Calculated properties

| Formula | Symmetry | Case | Method | Remark | Result |
|---|---|---|---|---|---|
| Hg4Se3S | Amm2 | -4.5% uniaxial strain along [010], other dimensions held | Stillinger-Weber (force field) | - | strain energy 16.22 meV per atom; uniaxial stress (+ tensile, − compressive) -4.172 GPa |
| Cs₂NaCdF₆ | Fm3̄m, cubic | +3.6% biaxial strain parallel to (001), zero out-of-plane strain | PET-MAD-S 1.6 (machine-learned potential) | - | strain energy 10.07 meV per atom; average in-plane normal stress (+ tensile, − compressive) 2.336 GPa |
| CaPtPb₂O₆ | Cmmm, orthorhombic | +4.5% strain along [100], no Poisson relaxation | MS-B86bl | - | strain energy 16.56 meV per atom; uniaxial stress (+ tensile, − compressive) 8.098 GPa |
| WZnAl₂ | I4̄m2, tetragonal | biaxially strained by +1% in the (001) plane | HSE06 | - | strain energy 3.373 meV per atom; average in-plane normal stress (+ tensile, − compressive) 3.627 GPa |
| Ga₂AlP₃ | P3m1, trigonal | biaxially strained by +1% in the (0001) plane | r2SCAN | - | strain energy 2.459 meV per atom; average in-plane normal stress (+ tensile, − compressive) 1.997 GPa |
| Pd₃Si₂ | R3̄m, rhombohedral | biaxially strained by +1.2% in the (0001) plane | TM | doubtful | strain energy 3.410 meV per atom |
| CsRb₂MgBr₅ | Immm, orthorhombic | biaxially strained by +1.5% in the (100) plane | mBEEF | - | strain energy 1.524 meV per atom; average in-plane normal stress (+ tensile, − compressive) 0.504 GPa |
| ordered Sc₀.₂₅In₀.₂₅Al₀.₅N | R3m, rhombohedral | biaxially strained by +1% in the (0001) plane | PET-OMat-S (machine-learned potential) | - | strain energy 3.103 meV per atom; average in-plane normal stress (+ tensile, − compressive) 4.768 GPa |
| zinc-blende CdSe | - | [111] axis strained uniaxially by +1.5% | r2SCAN | - | strain energy 1.078 meV per atom; uniaxial stress (+ tensile, − compressive) 0.906 GPa |
| ordered AlP₀.₇₅As₀.₂₅ | R3m, rhombohedral | biaxially strained by -1% in the (0001) plane | PBEsol | - | strain energy 2.463 meV per atom; average in-plane normal stress (+ tensile, − compressive) -1.846 GPa |
| TaNi₅ | Cmmm, orthorhombic | biaxially strained by -0.75% in the (001) plane | PET-OMat-S (machine-learned potential) | - | strain energy 1.148 meV per atom; average in-plane normal stress (+ tensile, − compressive) -2.115 GPa |
| Hf2N2S | Immm | -1.2% uniaxial strain along [010] | LDA | - | strain energy 1.852 meV per atom; uniaxial stress (+ tensile, − compressive) -3.039 GPa |
| FePdPt₂ | P4/mmm, tetragonal | [110] axis strained uniaxially by -1.5% | EAM (force field) | - | strain energy 2.148 meV per atom; uniaxial stress (+ tensile, − compressive) -3.353 GPa |
| LaAgCdSb₂ | P3m1, trigonal | shear strain of +4.5% between the [112̄0] and [11̄00] directions | rev-vdW-DF2 | - | strain energy 4.984 meV per atom; shear stress τ 1.249 GPa |
| InAlWO₆ | P3̄1c, trigonal | +3% biaxial strain parallel to (0001), zero out-of-plane strain | r2SCAN | - | strain energy 29.31 meV per atom; average in-plane normal stress (+ tensile, − compressive) 13.36 GPa |
| Li2NaTaS4 | P-42m | +1.5% biaxial strain in the (001) plane | PBEsol | - | strain energy 1.256 meV per atom; average in-plane normal stress (+ tensile, − compressive) 0.418 GPa |